Calculated properties

Ir grown pseudomorphically on Au(111) / rev-vdW-DF2 (remark: the same calculation in r2SCAN+rVV10 missed its lab check on wetting) / energy per atom to add monolayer 1 from the unstrained bulk metal (negative if it wets) 1.53 eV / energy per atom to add monolayer 2 from the unstrained bulk metal 0.08 eV / energy per atom to add monolayer 3 from the unstrained bulk metal 0.18 eV / change in surface energy from the first monolayer, against the bulk metal 3.31 J/m² / binding energy per atom of the first monolayer against free atoms (positive if bound) 6.18 eV / energy per atom to bury the first monolayer under the substrate's top layer -0.48 eV
cubic Nb (niobium) (space group Im-3m, #229), Ru dissolved / r²SCAN (remark: this method missed its lab check on differences between solutes) / equilibrium activation energy of diffusion by vacancies, from its most stable site 4.34 eV
Sn_2 on the (101) face of α-cristobalite SiO2, single silanol number 4.9 OH/nm², most stable structure located, not reacted with the substrate / HSE06+D3(BJ)//r2SCAN+rVV10 (remark: the same calculation in r2SCAN+rVV10 missed its lab check) / binding energy per atom against isolated adatoms (positive if bound) 0.85 eV / energy to detach one atom as an isolated adatom 1.70 eV / binding energy per atom against free atoms (positive if bound) 1.64 eV
lone copper adatom at a close-packed step on Cu(100) whose edge has tin in every second site / RPBE (remark: the same calculation in r2SCAN+rVV10 missed its lab check on barriers; the adatom is metastable, as it's lower once it enters or rearranges the surface; the added element's arrangement is assumed) / hopping barrier on the upper terrace 0.510 eV / hopping barrier along the step's foot 0.334 eV / barrier for descending the step by a hop, from its upper edge 0.629 eV / Ehrlich-Schwoebel barrier by a hop (descent saddle less terrace saddle) 0.198 eV / barrier for descending the step by exchange, from its upper edge 0.255 eV / Ehrlich-Schwoebel barrier by exchange (descent saddle less terrace saddle) -0.176 eV
TiN (space group Fm-3m), step along [010] on the (100) surface, unreconstructed, one layer high, from the vicinal (301) surface with terraces 6.3 Å wide, for the N atom with 4 neighbours within 2.53 Å / PBEsol / outward displacement from the bulk site (normal to the vicinal surface) 0.03 Å / mean change in its bond lengths from the bulk -0.5 %
the reaction SiHI3* → SiI3* + H* on Si-terminated TaSi2(10-12) / rev-vdW-DF2 (remark: this method missed its lab check) / activation barrier from the adsorbed reactant 0.15 eV / energy of the transition state relative to the gas-phase reactant -0.53 eV
amorphous SiOCN with 11% H (modelled as Si40O40N18C10H14), reaction Si-O + H2O → Si-OH + H-O of one molecule with one Si-O bond, at one 1.66 Å bond picked as typical, with the attacked Si bonded to 2 O, 1 N and 1 C, and the leaving O to 2 Si at an angle of 120° to the bond / r2SCAN+rVV10 (remark: this method missed its lab check on reaction energies; the glass is a bond-switching model; the attacked bond doesn't fully break) / free energy of reaction (each gas at 1 bar, 25 °C) 1.54 eV / free energy of reaction (each gas at 1 bar, 400 °C) 2.16 eV / free energy of reaction (each gas at 1 bar, 900 °C) 2.95 eV
HfO2 (space group Pca21), interstitial Ag / DD-RSH-CAM (remark: this charge state isn't settled) / distance from the Ag atom to its nearest neighbour, O (charge -3) 2.32 Å
two-atom system of uncharged Se and Hf in free space, pair energy minus the sum of the isolated-atom energies, lowest state found / scalar-relativistic LDA (remark: not checked against measurements) / interaction energy (0.35 Å apart) 8411.8 eV / interaction energy (0.4 Å apart) 5702.2 eV / interaction energy (0.45 Å apart) 4004.5 eV / interaction energy (0.5 Å apart) 2880.0 eV / interaction energy (0.6 Å apart) 1518.8 eV / interaction energy (0.7 Å apart) 835.2 eV
H_i in a-In-Ga-Zn-O (In:Ga:Zn = 2:1:3), structure 2, 162 atoms per cell, EF = EC, μ = ½E(H2) / DD-PBE0 (remark: a learned potential made the glass; not checked against measurements) / formation energy at the most stable site (charge +1) -0.96 eV / formation energy at the most stable site (charge -1, counting only the hydride at -1) 0.32 eV
cubic In3AlAs4 (space group P-43m, #215), Na substituting for In (Na_In), chemically ordered alloy / DD-RSH-CAM (remark: spin-orbit coupling matters here, and is left out; may be too deep; a charge may not be stable) / transition level above valence band (0/-1) 0.45 eV / transition level below conduction band (0/-1) 0.70 eV / transition level above valence band (-1/-2) 0.52 eV / transition level below conduction band (-1/-2) 0.63 eV
gas-phase reaction PH2(iBu) → PH3 + Me2C=CH2 / transition-state theory on PBE0-D3(BJ) (remark: not checked against measurements) / log10 of the high-pressure rate constant in s⁻¹ (200 °C) -17.3 / log10 of the high-pressure rate constant in s⁻¹ (300 °C) -11.9 / log10 of the high-pressure rate constant in s⁻¹ (400 °C) -8.1
clean W(110) surface, C atom (in C6H13S; bonded to 2 H and 2 C; C-C 1.52 Å; one of 3 alike) of reacted HexSH (split into C6H13S (on W) and H (on W)), coverage = 0.88/nm2 / r2SCAN on r2SCAN+rVV10 geometries (remark: other products may be lower) / Bader charge of C (ground state) 0.04 e / Bader charge of C (with the core hole, counting its charge) -1.07 e / adsorbate's gain of Bader electrons with the core hole (which overstates the charge transfer) 0.39 / range of the initial-state C 1s shifts over the like atoms (highest less lowest) 0.15 eV
gas-phase dissociative electron attachment e⁻ + SiCl3(NEtMe) → SiCl3⁻ + NEtMe / PBE0-D3(BJ)//ωB97X-D3(BJ) (remark: not checked against measurements) / thermochemical threshold energy at 0 K 1.13 eV
gas-phase ionizing electron–TiCl3(OSiH3) collision yielding TiCl3 + SiH3O⁺ + 2e (fragment ion rearranged) / B2GP-PLYP-D3(BJ)//ωB97X-D3(BJ) (remark: not checked against measurements) / thermochemical threshold energy at 0 K 11.09 eV
amorphous In-Ga-Zn oxide (In:Ga:Zn = 1:1:2), Zn atom (neighbours O at 1.97, 1.98, 2.01 and 2.01 Å; nearest metal Zn at 2.87 Å; 5.08 Å from the defect) at an O vacancy (charge +1; the missing O was bonded to 2 Ga and 1 Zn; nearest metals Ga at 1.9 Å, Zn at 2.6 Å, Ga at 2.9 Å, Zn at 3.1 Å and Zn at 3.2 Å) / r²SCAN (remark: a learned potential made the glass; this form is never the stable one in HSE06) / net s spin on the atom (in its PAW sphere) 0.004 electrons / net p spin on the atom (in its PAW sphere) 0.003 electrons / net d spin on the atom (in its PAW sphere) 0.002 electrons
the gas-phase reaction AlBr2 → AlBr + Br / PBE0-D3(BJ) / Al-Br distance to the leaving ligand in the reactant 2.262 Å / total Wiberg-Mayer bond order to the leaving ligand 1.08 / relaxed force constant of the bond that breaks 193 N/m / Bader charge on the leaving ligand in the reactant -0.78 e / electronic dissociation energy to unrelaxed fragments 259 kJ/mol
reaction FeBr2(CO)(g) + e⁻ → FeBr(CO)(g) + Br⁻(g) / ωB97M-V//ωB97X-D3(BJ) (remark: not checked against measurements) / thermochemical threshold energy at 0 K -0.21 eV
amorphous InGaZnO4 with a low mass density of 5.24 g cm⁻³, H atom (neighbours In at 1.79 Å (which has 4 O), In at 2.14 Å (5 O); nearest O at 2.62 and 2.77 Å) at an O vacancy holding two H (charge +1; as two H on metals; the missing O was bonded to 2 In and 2 Zn; nearest metals In at 2.0 Å, In at 2.2 Å, Zn at 2.2 Å, Zn at 2.3 Å and Ga at 3.4 Å) / HSE06 on r2SCAN geometries (remark: a learned potential made the glass; this form is never the stable one in HSE06) / net s spin on the atom (in its PAW sphere) 0.001 electrons
O vacancy near the (11-20)-oriented 4H-SiC/SiO2 interface, site in the amorphous SiO2 film, 2.0 Å off interface 1, CN = 2 (Si) / HSE06 (remark: one site in one model; shallow levels aren't counted; the defect moves or rebonds away from this site; a nearby site is lower; a lower state of another sort isn't counted) / stable charge with the Fermi level at the VBM of 4H-SiC 2 e / stable charge with the Fermi level at the CBM of 4H-SiC -2 e
the reaction cyclo[CH2CH2CH2CH2CH2]* → cyclo[CH2CH2CH2CH2CH]* + H* on Mo(321) / harmonic transition-state theory on rev-vdW-DF2 (remark: this method missed its lab check on barriers) / log10 of the forward rate constant in s⁻¹ (200 °C) 10.6 / log10 of the forward rate constant in s⁻¹ (300 °C) 11.0 / log10 of the forward rate constant in s⁻¹ (400 °C) 11.2 / log10 of the backward rate constant in s⁻¹ (300 °C, per site at unit coverages) 1.1 / log10 of the reaction probability per collision from the gas (300 °C) -0.5
clean Ru(0001) surface, surface Ru atom (bonded to H and 9 Ru, and to C of the adsorbate; level with the adsorbate-free surface's top heavy atom; one of 2 alike) beside intact adsorbed Ta(NMe2)5, coverage = 0.99/nm2 / r2SCAN on r2SCAN+rVV10 geometries (remark: at best metastable, as a reacted form is lower) / Bader charge of Ru (ground state) 0.01 e / Bader charge of Ru (with the core hole, counting its charge) -0.27 e
elementary step CH3CHCH3* + * → CH3CCH3* + H* on NiSi2(111) with Si termination / r2SCAN+rVV10//rev-vdW-DF2 (remark: the same calculation in rev-vdW-DF2 missed its lab check) / activation barrier from the adsorbed reactant 1.88 eV
an NbOI2-type monolayer of NbOBr2, at +1% biaxial strain, relaxed from a polar start / LDA (remark: not checked against measurements) / lattice constant along the metal-oxygen chain axis 3.852 Å / lattice constant along the halogen-bridged axis 6.972 Å / thickness between its outer atomic planes 4.13 Å / metal dimerization (long minus short metal-metal distance across the halogen bridges) 0.975 Å / in-plane 2D polarization 103 pC/m / effective charge of a metal atom over its polar displacement 10.4 e
single ruthenium atom on the (111) face of iridium / RPBE (remark: the same calculation in r2SCAN+rVV10 missed its lab check on metal adatoms; functionals disagree on its spin) / adsorption energy from the free atom (negative if bound) -4.303 eV
amorphous In-Zn oxide (In:Zn = 1:5), Zn atom (bonded to 4 O; 3.63 Å from the defect) at an O vacancy holding one H (charge +1; as H on metal; the missing O was bonded to 1 In and 4 Zn; nearest metals Zn at 1.8 Å, Zn at 2.2 Å, In at 2.2 Å, Zn at 2.6 Å and Zn at 2.7 Å) / LAK on r2SCAN geometries (remark: such values missed their lab check; a learned potential made the glass) / quadrupole coupling C_Q of ⁶⁷Zn -19.5 MHz
clean (110)-oriented InP surface, F atom (bonded to P of the surface) of reacted F2 (split into F (on P) and F (on In)), coverage = 0.68/nm2 / r2SCAN on r2SCAN+rVV10 geometries (remark: other products may be lower) / Bader charge of F (ground state) -0.81 e / Bader charge of F (with the core hole, counting its charge) -0.05 e / adsorbate's gain of Bader electrons with the core hole (which overstates the charge transfer) 0.22
amorphous ternary oxide containing indium and zinc in a mole ratio of 1 to 1, In atom (bonded to 5 O at 2.09 to 2.28 Å), quenched, defect-free, sample ID 2 / HSE06 on r2SCAN geometries (remark: such values missed their lab check, which had only other elements; a learned potential made the glass) / quadrupole coupling C_Q of ¹¹⁵In 256 MHz
AlN(10-10), with one NH2 on each top Al and one H on each top N, reaction N-H* + AlMe2(OiPr) → N-AlMe(OiPr)* + CH4 (first ligand exchange), 0.93 nm² cell / r2SCAN+rVV10 / zero-point correction to the adsorption energy before reaction 0.03 eV
gas-phase dissociative electron attachment e⁻ + Ta(CH2Ph)Cl4 → Ta(CH2Ph)Cl3⁻ + Cl / ωB97M-V//ωB97X-D3(BJ) (remark: not checked against measurements) / thermochemical threshold energy at 0 K 1.84 eV
IrSi (space group Pnma), (111) surface, outer planes as cut: Ir/Si2/Ir/Si at depths of 0.0/0.1/0.2/0.5 Å, axes: 5.6 × 3.3 × 6.3 Å / RPBE//rev-vdW-DF2 (remark: not checked against measurements) / surface energy 1.9 J/m2
otherwise Br-saturated Si(001)(2×1), reaction SiH2Cl2(g) → SiH2Cl* + Cl* (dissociative adsorption) at the two atoms of one dimer (bare Si and bare Si), surface supercell of 2.36 nm² / transition-state theory on rev-vdW-DF2//r2SCAN+rVV10 (remark: r2SCAN+rVV10 missed its lab check on barriers) / log10 of the rate of crossing the barrier in s⁻¹ (from the gas at 1 Torr, per free site, 400 °C) 4.0 / log10 of the rate of crossing the barrier in s⁻¹ (from the gas at 1 Torr, per free site, 600 °C) 3.4 / log10 of the rate of crossing the barrier in s⁻¹ (from the gas at 1 Torr, per free site, 800 °C) 3.1 / log10 of the rate of crossing the barrier in s⁻¹ (from the gas at 1 Torr, per free site, 1000 °C) 2.9 / log10 of the rate constant of crossing the barrier in s⁻¹ (from the adsorbed state, 400 °C) 11.2 / log10 of the rate constant of crossing the barrier in s⁻¹ (from the adsorbed state, 600 °C) 11.5